Simulation summary

Q: What does MS-B86bl give for a neutral vacant Pt site (Va<sub>Pt</sub>) (next to 4 Ni and 8 Pt) in NiPt<sub>6</sub>Cr (P4/mmm, tetragonal) (32 atoms per supercell, pure elements as reference) (remark: doubtful: it includes the strain energy of another functional's geometry)?
A: The E<sub>f</sub> is 2.26 eV.

Q: What does r²SCAN give for InAu<sub>2</sub>Lu<sub>2</sub> (P4/mbm, tetragonal)?
A: The average volume per atom is 22.1 Å³ per atom.

Q: What does PBEsol give for NiK<sub>2</sub>F<sub>6</sub> (Fm-3m, cubic)?
A: The computed direct band gap is 1.739 eV.

Task: estimate the PET-MAD-S 1.6 (machine-learned potential) result for the Zn<sub>2</sub>RuSc<sub>2</sub> (110) surface (I4/mmm, tetragonal) (6.8 Å thin film).
Answer: surface formation energy 1.52 J m-2

Task: estimate the r²SCAN result for the NiCoSi (110) surface (Pnma, orthorhombic) (4.4 Å thin film).
Answer: density of electronic states g(E) within roughly 0.2 eV on either side of the Fermi level 0.628 states/eV per atom, spin polarisation of the electronic states near the Fermi level -31.28 % and largest local magnetic moment (spin contribution) 1.616 μB

Task: estimate the r2SCAN+SOC result for the ScY<sub>2</sub>N<sub>3</sub> (11-20) surface (P-3m1, trigonal) (6.7 Å thin film).
Answer: conduction band minimum below the vacuum level 1.65 eV

Task: estimate the PBEsol result for a neutral vacant Si site (Va<sub>Si</sub>) (next to 1 Mo, 1 Nb, 5 Si and 3 W) in MoWNb<sub>2</sub>Si<sub>8</sub> (Cmm2, orthorhombic) (36 atoms per supercell, pure elements as reference).
Answer: E<sub>f</sub> 3.33 eV

Task: estimate the HSE06 result for the AlCa<sub>2</sub>GeAs (010) surface (P2<sub>1</sub>/m, monoclinic) (8.5 Å thin film).
Answer: computed band gap 0.83 eV

Q: What does r2SCAN+D3(BJ)-ATM give for substitutional Nb on the Si site (Nb<sub>Si</sub>) in beta-cristobalite SiO<sub>2</sub> (I-42d, tetragonal) (on 1 of 16 sublattice sites)?
A: The net spin magnetic moment per cell is 1 μB and the largest local magnetic moment (spin contribution) is 0.534 μB.

Q: What does EV93 give for a 2D sheet of SnPdSe<sub>4</sub>?
A: The ionisation energy is 5.30 eV.

Task: estimate the HSE06+D3(BJ) result for a neutral vacant S site (Va<sub>S</sub>) (site 2 of 2) in Ga<sub>8</sub>TeSe<sub>5</sub>S<sub>2</sub> (Pm, monoclinic) (32 atoms per supercell, pure elements as reference) (remark: doubtful: it includes the strain energy of another functional's geometry).
Answer: E<sub>f</sub> 3.77 eV

Q: What does optB88-vdW give for Re substituting for Mn in MnAl12 (Im-3) (1 in 4)?
A: The density of electronic states g(E) within roughly 0.4 eV on either side of the Fermi level is 0.294 states/eV per atom.

Q: What does r²SCAN give for the Al<sub>5</sub>Ni<sub>4</sub>Ru (110) surface (P4/mmm, tetragonal) (6.2 Å thin film)?
A: The surface formation energy is 1.86 J m-2.

Q: What does PBEsol give for the (100) surface of Fe2Co5Si (Pbam) (12.0 Å film)?
A: The total magnetic moment per atom is 1.41 μ_B/atom.

Task: estimate the HSE06 result for the Ga<sub>3</sub>ZnHf<sub>3</sub> (100) surface (C2/m, monoclinic) (9.5 Å thin film).
Answer: computed band gap 0.00 eV

Q: What does PET-OMat-S (machine-learned potential) give for AlNiCo<sub>2</sub> (R3m, rhombohedral)?
A: The average volume per atom is 11.6 Å³ per atom.

Q: What does HSE06 give for ilmenite-type ZnGeO3 (R-3)?
A: The average volume per atom is 9.9 Å³ per atom.

Task: estimate the r2SCAN+SOC result for Sb substituting for P (site 2 of 2) in Ta5As2P3 (P-6m2) (1 in 9) (remark: doubtful: it includes the strain energy of another functional's geometry).
Answer: substitution energy E<sub>sub</sub> 2.86 eV

Task: estimate the PBEsol result for substitutional C on the N site (C<sub>N</sub>) in MnN<sub>4</sub>H<sub>8</sub>Cl<sub>2</sub> (C2/m, monoclinic) (on 1 of 12 sublattice sites) (remark: doubtful).
Answer: computed widest gap in the density of states around E<sub>F</sub> 0.926 eV

Q: What does r²SCAN give for a (100)-oriented film of Al<sub>2</sub>AuPtLa (roughly 9 angstroms thick, using the ordered phase's crystallographic axes, outermost aluminum atoms replaced by gallium)?
A: The density of electronic states g(E) within roughly 0.2 eV on either side of the Fermi level is 0.594 states/eV per atom.

Task: estimate the HSE03 result for the SnPb<sub>4</sub>Te<sub>5</sub> (100) surface (Immm, orthorhombic) (9.1 Å thin film).
Answer: computed band gap 1.09 eV
As measured, Pb0.8Sn0.2Te (alloy, Fm-3m) has a band gap of 0.21 eV (300 K, p-type, near-surface region, from extrapolation of capacitance curve, electrolyte capacitance-voltage).

Task: estimate the vdW-DF-cx result for CaMg3Zn (P21/m) (remark: doubtful: it relaxed to a cell whose proportions differ from the given one's by over 8%).
Answer: ΔH<sub>f</sub> -0.11 eV per atom

Task: estimate the PBEsol+DMFT result for the (10-11) surface of V6Fe7 (R-3m) (3.9 Å film).
Answer: largest long-lived d-shell local moment in the paramagnetic state 2.222 μB, largest equal-time local magnetic moment of any d shell 2.653 μB and mass enhancement factor 3.892

Task: estimate the r²SCAN result for the (100) surface of TaNiGe (Pnma) (6.2 Å film).
Answer: density of electronic states g(E) within roughly 0.2 eV on either side of the Fermi level 0.976 states/eV per atom